Calculations on ordered Cs0.2Rb0.8F (C2/m) with r2SCAN+D3(BJ) yield a mean clamped-ion dielectric constant of 2.095 and a static refractive index n(0) averaged over directions of 1.447.
With HSE06, we obtain for MgIn2Se4 (magnesium indium selenide) (I-42m) (-0.8% isotropic strain within the (110) plane) a volume of 28.5 Å³ per atom.
With r2SCAN, we obtain for In2NAs (P3m1) (+1.5% isotropic strain within the (10-10) plane) (remark: doubtful) a λep of 0.271 and an electron mean free path λ (300 K) of 10.94 nm.
Calculations on intermetallic BaCuZnSn (R3m) with HSE03 yield a volume of 26.5 Å³ per atom.
Calculations on Ga2NP (Pmn21) with r2SCAN yield an E_f of -0.34 eV atom⁻¹.
With PBEsol, we obtain for Ba2FeAgO6 (Fm-3m) (remark: not the ground state) a volume of 12.8 Å³ per atom.
Calculations on Ga2In3AsSb4 (R3m) with PBEsol0+SOC yield a calculated min. direct gap of 0.496 eV.
Calculations on ScGe2GaSeS4 (Cm) (keeping the ScGe2SbSeS4 lattice) with M05 yield a calculated min. direct gap of 2.075 eV.